DFT results

| Crystal | Space group | Case | Theory | Remark | Substitution energy E_sub [eV] |
|---|---|---|---|---|---|
| SrYPb₆ | Fm3̄m, cubic | Ag_Pb defect, 1 in 24 | MS1 | doubtful | 0.38 |